Simulation summary

Within r2SCAN molecular dynamics, the N primary knock-on atom (PKA) in disilicon dinitride oxide (sinoite phase, lattice parameters c < b < a, knock-on atom bound to 3 Si, supercell of 200 atoms at 0 K, launched with 20.6 eV in the [-0.82 0.89 1] direction, 38° from head-on toward a bonded neighbour, O atom 2.5 Å ahead and 1.0 Å off the launch line, single run) is found to have an instantaneous KE of the primary recoil (t = 294.42 fs) of 0.02 eV.
Within HSE06 ΔSCF on r2SCAN+rVV10 geometries, a Cl atom (bonded to Al) of intact adsorbed AlCl3 on pristine (-111) facet of m-ZrO2 (adsorption density 0.75 nm⁻²) (remark: its lab check passed, but had no case like this; at best metastable, as a reacted form is lower) is found to have a binding energy E_b of the chlorine 2p3/2 level with respect to the vacuum level of the surface without adsorbates (calibrated to one measured line) of 204.02 eV.
Within ωB97M-V/SMD//B3LYP-D4 with no outer waters and a literature proton hydration energy, the dissociation of [Cd(C2H5O7P2)(H2O)4]⁻ into [Cd(C2H4O7P2)(H2O)4]²⁻ and H⁺ in water (ligand, in any protonation state: 1-hydroxyethane-1,1-diphosphonate) (remark: this method missed its lab check; the method's mean absolute error on like measurements is 4.1 log units) is found to have a dissociation constant (pKa, 25 °C) of 10.1 and a standard-state reaction Gibbs free energy (25 °C) of 57.8 kJ mol⁻¹.
Within DFT-r2SCAN, an H atom (of a hydroxyl; nearest O at 0.974 and 1.95 Å; its O has Zn at 1.91 Å (which has 4 O), Ga at 2.03 Å (5 O)) at interstitial H (charge +1; as a hydroxyl; nearest metals Zn at 2.4 Å, Zn at 2.5 Å, Ga at 2.6 Å, Zn at 2.7 Å and Ga at 3.0 Å) in amorphous gallium-zinc oxide (2:1 Ga:Zn) (remark: such values missed their lab check, which had only other elements; a learned potential made the glass; includes a lasting rearrangement of the glass) is found to have a quadrupolar coupling C_Q(²H) of 0.262 MHz and a quadrupole asymmetry parameter η of 0.06.
Within DFT-r2SCAN, interstitial H near the interface of orthorhombic HfO2(100) on amorphous SiO2 (1.8 Å into the amorphous SiO2 from interface 1, bonded to 1 O at charge +1, bonded to 1 Si at charge -1) (remark: one site in one model; a metastable level in HSE06; the H stays a proton, with its electrons on the stack's own atoms; the same calculation in HSE06 missed its lab check) is found to have a position of the +1/0 level above the valence-band top of orthorhombic HfO2 of 4.30 eV and a position of the 0/-1 level above the valence-band top of orthorhombic HfO2 of 1.38 eV.
A Ta_Hf-Sc_Hf pair in ordered Hf0.5Zr0.5O2 (Pc, monoclinic) (polar orthorhombic phase, alternating Hf/Zr (001) layers, charge state 0) was studied in DFT-r2SCAN (remark: such values missed their lab check), where its O 1s XPS binding energy shift from the pristine host (initial-state approximation, one atom 4.9 Å away from the defect center) equals 0.01 eV.
Within DFT-r2SCAN, the Mg_Rh defect in cubic rhodium aluminide (Pm-3m, cubic) (remark: not checked against measurements) is found to have a dissolution energy of Mg with elemental bulk Mg and Rh as reference states of 2.90 eV.
Within LAK on r2SCAN geometries, a Zn atom (bonded to 4 O; 3.78 Å from the defect) at an O vacancy with one H 3.1 Å away (charge -1; as H on metal; the missing O was bonded to 1 In, 1 Ga and 2 Zn; the metals nearest to the vacant site are In at 1.7 Å, In at 2.1 Å, Zn at 2.2 Å, Ga at 2.7 Å and Zn at 3.2 Å) in amorphous In-Ga-Zn-O (In:Ga:Zn = 1:1:2) (remark: such values missed their lab check; a learned potential made the glass; metals trap two of the electrons, and in HSE06 such forms are almost never as stable as charge +1; includes a lasting rearrangement of the glass) is found to have a nuclear quadrupole coupling constant C_Q of ⁶⁷Zn of -24.5 MHz.
Within LAK ΔSCF on r2SCAN geometries, an In atom (neighbours O at 2.13, 2.20, 2.23, 2.23, 2.28 and 2.39 Å; nearest metal Zn at 2.87 Å; 2.4 Å from the defect) at an O vacancy (charge +2; the missing O was bonded to 4 In; nearest metals In at 1.8 Å, In at 2.4 Å, In at 2.9 Å, In at 3.0 Å and Zn at 3.2 Å) in amorphous indium-zinc oxide (5:1 In:Zn) (remark: not checked against measurements; a learned potential made the glass; without the cell's charged background, about 0.2 eV higher per unit of positive charge) is found to have an In 3d core-level shift (CLS) from the mean In binding energy in the pristine film of 0.30 eV.
A surface Hf atom (bonded to 6 O, and to I of the adsorbate; 1.8 Å below the adsorbate-free surface's top heavy atom; one of 2 alike) beside reacted SiI4 (split into I3Si (on Hf and O) and I (on Hf)) on hydroxylated m-HfO2(-111) slab with 2.3 singly coordinated and 2.3 bridge-bonded OH groups per nm² of surface (adsorption density 0.76 nm⁻²) was studied in PBEsol ΔSCF on r2SCAN+rVV10 geometries (remark: its lab check passed, but had no case like this; other products may be lower; less sure for a transition metal in a compound), where its hafnium 4f7/2 core-electron binding energy shift (ΔCEBE) from the same level in the substrate equals -0.02 eV.
The etch step (*O)2SiF2 + HF(g) + iPrOH(g) → (*O)SiF3 + *OH + CH3(CH(CH3)(OH))(g) (HF breaking the Si-O back bond, with iPrOH as the proton's relay; once the site has reacted with 1 HF) on amorphous SiO2 with 4.1 OH per nm² (at the Si that starts bonded to F at 1.57, F at 1.58, O at 1.60 and O at 1.61 Å, whose 1.61 Å bond breaks, 1.45 nm² cell) was studied in RPBE//r2SCAN+rVV10 (remark: not checked against measurements; one patch of a glass that a learned potential made; one site of one small amorphous model; the surface is metastable, as it has a lower form), where its total binding energy of the two coadsorbed reactants relative to the free molecules and surface (negative if bound) equals -0.42 eV.
the reaction TiCpCl3* → TiCl3* + (Cp)* on Al-terminated γ-TiAl(110) precovered with 7.3 CH3 per nm² (lateral cell area: 1.37 nm²) was studied in harmonic transition-state theory on optB88-vdW//rev-vdW-DF2 (remark: the same calculation in rev-vdW-DF2 missed its lab check on clean surfaces' barriers; the saddle has no imaginary mode on a rigid slab; the surface itself rearranges; the program warned about an electronic state; counts from the reactant's rearranged layer; a lower path may have been missed; DFT didn't follow the whole path; may be too fast, as any rise to the separated fragments isn't counted), where its base-10 logarithm of the reaction probability per incident gas molecule at 300 °C, if not blocked by the layer equals -8.4.